We ran PET-OMat-S (machine-learned potential) on PbSi3Ge4 (Pm, No. 6) and found that its bulk modulus is 58 GPa.

When InGa5Sb6 (R3) (+2% biaxial strain in the (0001) plane, other dimensions held) is calculated with DFT-LDA, the energy relative to the unstrained cell is 9.114 meV/atom and the mean in-plane stress, positive in tension is 2.429 GPa.